Relaxed structures from a DFT study of the etch step (*Si)SnF3 → *SiF + SnF2(g) (SnF2 leaving; once the site has reacted with 2 F2; Sn in place of the reacting Si atom) on Si(100)-(2×1), with one F on each dimer atom

They can include metastable forms, forms that only their symmetry keeps from distorting, and reference structures, such as a clean host or a free molecule. Many lattices were held, and may come from another functional. Learned potentials proposed many of the starting structures, and made any amorphous part.

A slab (10 F, 16 H and 55 Si atoms), relaxed in r2SCAN+rVV10 with the first 32 atoms held:
81
Lattice="10.8715 0 0 0 10.8715 0 0 0 25" pbc="T T F"
H 0.81 0.81 6
H 6.24 0.8 6
H 1.91 1.91 6
H 7.35 1.91 6
H 3.52 3.52 6
H 8.96 3.52 6
H 4.63 4.63 6
H 10.07 4.63 6
H 0.8 6.24 6
H 6.24 6.24 6
H 1.91 7.35 6
H 7.35 7.35 6
H 3.52 8.96 6
H 8.96 8.96 6
H 4.63 10.07 6
H 10.07 10.07 6
Si 0 0 6.93
Si 5.44 0 6.93
Si 2.72 2.72 6.93
Si 8.15 2.72 6.93
Si 0 5.44 6.93
Si 5.44 5.44 6.93
Si 2.72 8.15 6.93
Si 8.15 8.15 6.93
Si 4.08 1.36 8.29
Si 9.51 1.36 8.29
Si 1.36 4.08 8.29
Si 6.79 4.08 8.29
Si 4.08 6.79 8.29
Si 9.51 6.79 8.29
Si 1.36 9.51 8.29
Si 6.79 9.51 8.29
Si 8.131 0.019 9.645
Si 10.855 2.737 9.636
Si 2.705 5.452 9.646
Si 0.027 8.126 9.643
Si 5.427 8.154 9.649
Si 2.74 10.853 9.62
Si 5.454 2.709 9.651
Si 8.143 5.427 9.673
Si 1.347 1.329 10.908
Si 9.506 9.493 10.918
Si 4.067 4.075 10.951
Si 6.728 6.764 11.019
Si 4.103 9.537 11.021
Si 6.801 1.377 11.07
Si 9.526 4.084 11.055
Si 1.386 6.799 11.071
Si 2.723 2.666 12.223
Si 10.856 10.863 12.245
Si 8.161 8.137 12.259
Si 8.166 2.748 12.45
Si 5.312 5.418 12.406
Si 2.747 8.217 12.41
Si 5.447 10.87 12.443
Si 0.025 5.43 12.454
Si 9.563 1.305 13.706
Si 4.009 1.381 13.717
Si 1.362 3.893 13.664
Si 9.493 6.847 13.718
Si 6.937 9.526 13.703
Si 1.316 9.579 13.697
Si 6.769 4.156 13.754
Si 4.195 7.007 13.816
F 2.438 4.593 14.633
Si 2.205 0.482 14.944
Si 0.465 2.162 14.943
Si 6.098 7.766 14.947
Si 10.408 8.655 14.906
Si 8.722 10.38 14.929
Si 5.441 2.707 15.027
Si 7.71 5.964 14.953
F 3.299 6.719 15.121
F 6.422 1.674 15.757
F 4.662 3.489 16.167
F 2.611 0.076 16.439
F 0.068 2.589 16.434
F 10.793 8.272 16.413
F 8.099 5.557 16.453
F 5.697 8.146 16.451
F 8.389 10.693 16.462

A free molecule (2 F and 1 Sn atoms), relaxed in r2SCAN+rVV10:
3
pbc="F F F"
Sn -0.552 -0.655 -0.201
F 0.745 -0.412 1.224
F -0.193 1.067 -1.023

A slab (12 F, 16 H, 55 Si and 1 Sn atoms), relaxed in r2SCAN+rVV10 with the first 32 atoms held:
84
Lattice="10.8715 0 0 0 10.8715 0 0 0 25" pbc="T T F"
H 0.81 0.81 6
H 6.24 0.8 6
H 1.91 1.91 6
H 7.35 1.91 6
H 3.52 3.52 6
H 8.96 3.52 6
H 4.63 4.63 6
H 10.07 4.63 6
H 0.8 6.24 6
H 6.24 6.24 6
H 1.91 7.35 6
H 7.35 7.35 6
H 3.52 8.96 6
H 8.96 8.96 6
H 4.63 10.07 6
H 10.07 10.07 6
Si 0 0 6.93
Si 5.44 0 6.93
Si 2.72 2.72 6.93
Si 8.15 2.72 6.93
Si 0 5.44 6.93
Si 5.44 5.44 6.93
Si 2.72 8.15 6.93
Si 8.15 8.15 6.93
Si 4.08 1.36 8.29
Si 9.51 1.36 8.29
Si 1.36 4.08 8.29
Si 6.79 4.08 8.29
Si 4.08 6.79 8.29
Si 9.51 6.79 8.29
Si 1.36 9.51 8.29
Si 6.79 9.51 8.29
Si 8.127 0.022 9.647
Si 5.445 2.704 9.642
Si 10.863 2.734 9.645
Si 8.184 5.411 9.638
Si 2.692 5.455 9.646
Si 0.02 8.126 9.647
Si 5.416 8.166 9.639
Si 2.731 10.861 9.657
Si 4.075 4.088 10.933
Si 6.822 6.805 10.912
Si 9.516 9.515 10.923
Si 1.373 1.391 10.971
Si 6.774 1.368 11.065
Si 9.519 4.065 11.063
Si 1.347 6.772 11.082
Si 4.06 9.484 11.059
Si 5.464 5.438 12.217
Si 10.865 0.007 12.255
Si 2.742 2.772 12.322
Si 8.162 8.156 12.256
Si 5.398 10.868 12.431
Si 8.134 2.735 12.451
Si 10.843 5.432 12.487
Si 2.699 8.129 12.47
Si 9.457 1.225 13.699
Si 3.979 1.37 13.74
Si 1.205 3.85 13.743
Si 6.741 4.167 13.728
Si 4.267 6.821 13.663
Si 9.424 6.832 13.75
Si 1.266 9.534 13.709
Si 6.853 9.499 13.681
F 3.791 5.725 14.755
Si 2.161 0.433 14.932
Si 0.356 2.032 14.916
Si 5.986 7.75 14.902
Si 10.335 8.64 14.904
Si 8.621 10.321 14.933
Si 5.419 2.711 15.015
Si 7.615 5.98 14.966
F 1.94 4.402 15.129
F 1.678 7.14 15.147
F 6.457 1.716 15.723
F 10.472 5.396 15.78
F 4.644 3.442 16.198
F 2.559 0.055 16.443
F 0.07 2.5 16.43
F 5.505 8.125 16.391
F 7.854 5.612 16.506
F 10.63 8.275 16.473
F 8.293 10.662 16.465
Sn 1.244 5.997 16.739

A slab (12 F, 16 H, 55 Si and 1 Sn atoms), relaxed in r2SCAN+rVV10 with the first 32 atoms held:
84
Lattice="10.8715 0 0 0 10.8715 0 0 0 25" pbc="T T F"
H 0.81 0.81 6
H 6.24 0.8 6
H 1.91 1.91 6
H 7.35 1.91 6
H 3.52 3.52 6
H 8.96 3.52 6
H 4.63 4.63 6
H 10.07 4.63 6
H 0.8 6.24 6
H 6.24 6.24 6
H 1.91 7.35 6
H 7.35 7.35 6
H 3.52 8.96 6
H 8.96 8.96 6
H 4.63 10.07 6
H 10.07 10.07 6
Si 0 0 6.93
Si 5.44 0 6.93
Si 2.72 2.72 6.93
Si 8.15 2.72 6.93
Si 0 5.44 6.93
Si 5.44 5.44 6.93
Si 2.72 8.15 6.93
Si 8.15 8.15 6.93
Si 4.08 1.36 8.29
Si 9.51 1.36 8.29
Si 1.36 4.08 8.29
Si 6.79 4.08 8.29
Si 4.08 6.79 8.29
Si 9.51 6.79 8.29
Si 1.36 9.51 8.29
Si 6.79 9.51 8.29
Si 8.127 0.02 9.647
Si 5.441 2.703 9.646
Si 10.867 2.732 9.649
Si 8.198 5.402 9.63
Si 2.692 5.454 9.648
Si 0.015 8.125 9.647
Si 5.416 8.169 9.635
Si 2.726 -0.001 9.658
Si 4.079 4.095 10.942
Si 6.851 6.816 10.882
Si 9.518 9.517 10.927
Si 1.379 1.404 10.989
Si 4.056 9.491 11.05
Si 6.769 1.359 11.066
Si 9.526 4.061 11.07
Si 1.336 6.766 11.08
Si 5.504 5.459 12.177
Si 10.87 0.004 12.258
Si 8.165 8.154 12.259
Si 8.135 2.723 12.444
Si 2.743 2.792 12.353
Si 2.691 8.133 12.446
Si 5.391 10.858 12.438
Si 10.843 5.427 12.507
Si 4.232 6.784 13.606
Si 9.436 1.199 13.694
Si 3.974 1.364 13.75
Si 6.74 4.162 13.702
Si 6.806 9.443 13.691
Si 1.264 9.521 13.713
Si 1.198 3.852 13.792
Si 9.413 6.826 13.764
F 3.661 5.528 14.449
Si 2.151 0.423 14.939
Si 0.33 2.008 14.923
Si 5.917 7.683 14.922
Si 10.319 8.644 14.902
Si 8.58 10.297 14.929
Si 5.414 2.723 15.004
Si 7.596 5.958 14.966
F 1.846 4.377 15.237
F 1.855 7.195 15.27
F 6.457 1.751 15.736
F 10.473 5.541 15.791
F 4.64 3.485 16.169
F 0.023 2.469 16.434
F 5.473 8.081 16.416
F 2.548 0.052 16.452
F 7.84 5.575 16.503
F 10.648 8.291 16.469
F 8.268 10.646 16.462
Sn 1.24 6.06 16.805

A slab (12 F, 16 H, 55 Si and 1 Sn atoms), relaxed in r2SCAN+rVV10 with the first 32 atoms held:
84
Lattice="10.8715 0 0 0 10.8715 0 0 0 25" pbc="T T F"
H 0.81 0.81 6
H 6.24 0.8 6
H 1.91 1.91 6
H 7.35 1.91 6
H 3.52 3.52 6
H 8.96 3.52 6
H 4.63 4.63 6
H 10.07 4.63 6
H 0.8 6.24 6
H 6.24 6.24 6
H 1.91 7.35 6
H 7.35 7.35 6
H 3.52 8.96 6
H 8.96 8.96 6
H 4.63 10.07 6
H 10.07 10.07 6
Si 0 0 6.93
Si 5.44 0 6.93
Si 2.72 2.72 6.93
Si 8.15 2.72 6.93
Si 0 5.44 6.93
Si 5.44 5.44 6.93
Si 2.72 8.15 6.93
Si 8.15 8.15 6.93
Si 4.08 1.36 8.29
Si 9.51 1.36 8.29
Si 1.36 4.08 8.29
Si 6.79 4.08 8.29
Si 4.08 6.79 8.29
Si 9.51 6.79 8.29
Si 1.36 9.51 8.29
Si 6.79 9.51 8.29
Si 8.127 0.019 9.644
Si 0 2.726 9.643
Si 2.703 5.447 9.644
Si 8.171 5.413 9.622
Si 0.02 8.125 9.641
Si 5.421 8.167 9.639
Si 2.728 0.006 9.674
Si 5.443 2.701 9.655
Si 6.832 6.808 10.914
Si 9.522 9.519 10.919
Si 1.392 1.432 11.013
Si 9.483 4.042 11.015
Si 4.083 4.095 10.957
Si 6.772 1.347 11.073
Si 1.352 6.768 11.06
Si 4.07 9.487 11.058
Si 5.483 5.454 12.229
Si 0.013 10.87 12.243
Si 8.163 8.171 12.264
Si 8.151 2.702 12.442
Si 2.734 2.849 12.406
Si 10.802 5.403 12.393
Si 2.727 8.108 12.449
Si 5.405 10.85 12.459
Si 9.498 1.212 13.7
Si 6.771 4.148 13.706
Si 4.227 6.771 13.703
Si 9.453 6.826 13.707
Si 6.835 9.446 13.738
Si 1.323 9.538 13.678
Si 3.999 1.389 13.753
Si 1.142 3.975 13.807
F 3.614 5.563 14.573
Si 2.175 0.453 14.92
Si 0.385 2.068 14.937
Si 7.666 5.941 14.949
Si 10.407 8.624 14.865
Si 8.656 10.291 14.936
Si 5.466 2.702 15.021
Si 5.965 7.661 14.965
F 1.41 4.908 15.086
F 2.808 8.081 15.58
F 6.514 1.693 15.699
F 4.728 3.444 16.214
F 2.537 0.058 16.445
F 8.075 5.538 16.448
F 0.011 8.264 16.399
F 0.011 2.437 16.452
F 5.572 8.031 16.487
F 8.375 10.607 16.483
F 2.1 6.107 17.514
Sn 2.369 8.026 17.55

A slab (10 F, 16 H and 55 Si atoms), relaxed in r2SCAN+rVV10 with the first 32 atoms held:
81
Lattice="10.8715 0 0 0 10.8715 0 0 0 25" pbc="T T F"
H 0.81 0.81 6
H 6.24 0.8 6
H 1.91 1.91 6
H 7.35 1.91 6
H 3.52 3.52 6
H 8.96 3.52 6
H 4.63 4.63 6
H 10.07 4.63 6
H 0.8 6.24 6
H 6.24 6.24 6
H 1.91 7.35 6
H 7.35 7.35 6
H 3.52 8.96 6
H 8.96 8.96 6
H 4.63 10.07 6
H 10.07 10.07 6
Si 0 0 6.93
Si 5.44 0 6.93
Si 2.72 2.72 6.93
Si 8.15 2.72 6.93
Si 0 5.44 6.93
Si 5.44 5.44 6.93
Si 2.72 8.15 6.93
Si 8.15 8.15 6.93
Si 4.08 1.36 8.29
Si 9.51 1.36 8.29
Si 1.36 4.08 8.29
Si 6.79 4.08 8.29
Si 4.08 6.79 8.29
Si 9.51 6.79 8.29
Si 1.36 9.51 8.29
Si 6.79 9.51 8.29
Si 8.13 0.019 9.645
Si 0 2.725 9.645
Si 2.701 5.45 9.646
Si 8.173 5.411 9.621
Si 0.023 8.123 9.642
Si 5.416 8.169 9.638
Si 2.725 0.009 9.672
Si 5.444 2.7 9.652
Si 6.83 6.809 10.904
Si 9.528 9.518 10.918
Si 1.39 1.427 11.018
Si 9.487 4.044 11.019
Si 4.076 4.087 10.951
Si 6.775 1.35 11.07
Si 1.351 6.767 11.071
Si 4.066 9.495 11.057
Si 5.492 5.434 12.213
Si 8.161 8.169 12.248
Si 0.016 10.864 12.256
Si 8.155 2.703 12.441
Si 2.731 2.846 12.408
Si 10.804 5.403 12.406
Si 5.402 10.858 12.45
Si 2.72 8.122 12.458
Si 9.497 1.212 13.703
Si 6.773 4.147 13.707
Si 4.26 6.778 13.662
Si 9.446 6.835 13.696
Si 1.303 9.532 13.715
Si 6.842 9.457 13.709
Si 3.993 1.386 13.751
Si 1.14 3.963 13.819
F 3.575 5.669 14.608
Si 0.384 2.055 14.948
Si 7.671 5.943 14.942
Si 5.986 7.679 14.945
Si 10.371 8.615 14.903
Si 8.642 10.297 14.93
Si 2.186 0.445 14.952
Si 5.461 2.702 15.015
F 1.418 4.872 15.118
F 6.512 1.704 15.697
F 4.71 3.458 16.191
F 8.075 5.53 16.435
F 5.563 8.077 16.438
F 10.758 8.232 16.409
F 2.589 0.054 16.452
F 0.004 2.452 16.453
F 8.335 10.626 16.464
